Computed values

Ca₂Y₄Ir₄Ge₃Si₃ [Cm] by r²SCAN → density 7.95 g/cc, cohesion energy 5.66 eV per atom, total DOS at the Fermi energy 0.448 per eV per atom
PbSbTeSeI [P321] by r2SCAN+rVV10 → density 6.34 g/cc, decomposition energy (negative if stable) 26 meV atom⁻¹, cohesion energy 2.94 eV per atom
Nb32Ge15B [Cm] by PBEsol → density 8.51 g/cc, decomposition energy (negative if stable) 21 meV atom⁻¹, total DOS at the Fermi energy 0.40 per eV per atom
SrZr₄N₅ [C2/m] by PBEsol → density 6.86 g/cc, decomposition energy (negative if stable) 60 meV atom⁻¹, total DOS at the Fermi energy 0.25 per eV per atom
CaMgS₂ [Pmmn] by r²SCAN → density 2.62 g/cc, decomposition energy (negative if stable) 35 meV atom⁻¹, cohesion energy 4.46 eV per atom
ordered SrTe₀.₅S₀.₅ [R3̄m] by r2SCAN+rVV10 → density 4.37 g/cc, decomposition energy (negative if stable) 42 meV atom⁻¹, cohesion energy 4.59 eV per atom
NaYZn(SO₄)₃ [R3c] by r²SCAN → density 3.00 g/cc, decomposition energy (negative if stable) 33 meV atom⁻¹, cohesion energy 4.74 eV per atom
BeCN₂ [Cmc2₁] by r²SCAN → density 2.70 g/cc, decomposition energy (negative if stable) -82 meV atom⁻¹, cohesion energy 5.84 eV per atom
OsIr₂ [P3₁12] by r2SCAN+rVV10 → density 22.69 g/cc, decomposition energy (negative if stable) 11 meV atom⁻¹, cohesion energy 7.92 eV per atom, total DOS at the Fermi energy 0.77 per eV per atom
Ba₂Bi₁₂Te₂₁ [R3̄] by r2SCAN+rVV10 → density 7.18 g/cc, decomposition energy (negative if stable) 72 meV atom⁻¹, cohesion energy 2.91 eV per atom, total DOS at the Fermi energy 0.46 per eV per atom
SrAu5 [P6/mmm] by r²SCAN → density 13.92 g/cc, decomposition energy (negative if stable) -36 meV atom⁻¹, cohesion energy 3.64 eV per atom, total DOS at the Fermi energy 0.34 per eV per atom
LuIn₃O₆ [P1] by r²SCAN → density 7.67 g/cc, decomposition energy (negative if stable) 16 meV atom⁻¹, cohesion energy 5.19 eV per atom